First-principles data

According to r²SCAN+rVV10, Ta5Mo (space group P4/mmm) has a magnetization M of 0.00 μB per atom. According to PBEsol, a (301) slab of B2Ta3 (space group P4/mbm) has an electron work function of 4.25 eV. At the the study of doping limits (r²SCAN, against HSE06's band edges) level, Ag4O4STe (space group P213) shows an n-type Fermi-level limit below EC of -0.19 eV, an E_pin(p-type) − E_VBM of 0.53 eV and a lower of the n-type and p-type doping limits of -0.19 eV. According to r²SCAN, Fe7Ti (space group Im-3m) has a cell volume per atom of 12.0 Å^3/atom. According to r²SCAN+U, ErF6Mo (space group P312) has a heat of formation of -3.62 eV atom⁻¹. According to r²SCAN, Cd2CuGaS4 (space group I-42m) has a magnetization M of 0.00 μB per atom. According to r²SCAN+U, BiO48V16Zn15 (space group P1) has a mass per unit volume of 5.26 g/cc and a formation energy with respect to competing phases of 41 meV per atom. According to r²SCAN, a (100) slab of AgIr2S4 (space group Fd-3m) has a surface energy of 0.82 J m⁻². According to r²SCAN, a (211) slab of BW2 (space group I4/mcm) has an electron work function of 4.80 eV. At the r²SCAN level, a (101) slab of NNi2 (space group Pnnm) shows an electron work function of 4.93 eV. According to r²SCAN+U, Cs3Cu4Hg(SO4)8 (space group P1) has a B0 of 38 GPa. At the PBEsol level, Co3SiY2 (space group R-3m) shows a B0 of 143 GPa.